First-principles data

clean Co(0001), reaction [C2H5O]* + Hf(NMe2)4 → NMe2* + [C2H5O]Hf(NMe2)3 (Hf(NMe2)4 = tetrakis(dimethylamido)hafnium) at a full inhibitor layer of ethanol (bound by EtOH → C2H5O* + ½ H2; 5.4 per nm²), less one molecule per cell,, slab cell with a surface area of 1.47 nm² / rev-vdW-DF2//r2SCAN+rVV10 (remark: not checked against measurements; an unconfirmed saddle; the reference layer relaxed to a lower form) / E$_{TS}$ relative to the separated reactants: 1.18 eV / ΔE‡ (from the adsorbed state): 1.73 eV
amorphous HfO2 with 6.7 OH per nm², reaction Hf(NMe2)4 → HfC8H24N4(H)* (in which the surface's O-H bond parts, with what it took from the surface in brackets; Hf(NMe2)4 = tetrakis(dimethylamido)hafnium) at a full inhibitor layer of pyrrole (bound by pyrrole + OH* → C4H4N* + H2O; 3.3 per nm²), less one molecule per cell,, 1.19 nm² cell / rev-vdW-DF2//r2SCAN+rVV10 (remark: not checked against measurements; from a constrained structure, not a true saddle; one patch of a glass that a learned potential made) / E$_{TS}$ relative to the separated reactants: -1.29 eV / ΔE$_{TS}$, inhibited minus uninhibited surface, each at its best site: 0.59 eV
amorphous hydrogenated silicon-rich nitride (SiN:H) with 13 atomic percent hydrogen (simulation cell Si$_{52}$N$_{56}$H$_{16}$), reaction Si-N + H2 → Si-H + H-N of one molecule with one Si-N bond, one scissile bond of 1.79 Å, chosen for a low-energy TS, Si under attack linked to 2 N and 2 Si, leaving-group N linked to 3 Si at 112° and 115° to the scissile bond / r2SCAN+rVV10 (remark: barely checked against measurements; the glass is a bond-switching model; probably about 0.2 eV too low, to judge by coupled cluster on molecules; the attacked bond doesn't fully break) / transition-state energy relative to the gas-phase molecule and pristine glass: 1.31 eV / barrier height from the molecule's lowest-energy configuration adjacent to the bond: 1.09 eV
amorphous TiO2 with 4.1 OH per nm², reaction O-H* + HfCl4 → O-HfCl3* + HCl at a full inhibitor layer of acetylacetone (enol) (bound by Hacac + OH* → C5H7O2* + H2O; 2.0 per nm²), less one molecule per cell,, 1.46 nm² cell / ωB97M-V//r2SCAN+rVV10 (remark: not checked against measurements; one patch of a glass that a learned potential made) / E$_{TS}$ relative to the separated reactants: -0.94 eV / ΔE‡ (from the adsorbed state): 0.96 eV / ΔE$_{TS}$, inhibited minus uninhibited surface, each at its best site: 0.50 eV / energy change of reaction from isolated reactants to adsorbed products: -1.58 eV / reaction energy between isolated reactants and isolated products: -1.14 eV